DFT results

Crystal & Space group & System & Method & γ$_{surf}$ [J m-2] \\
\hline
TiMg$_{4}$N$_{4}$ & Cmcm & (101)-oriented surface & r²SCAN & 1.68 \\
Cu$_{2}$Mg$_{2}$Sr$_{2}$BaP$_{4}$ & P-3 & (11-21)-oriented surface & r²SCAN & 0.67 \\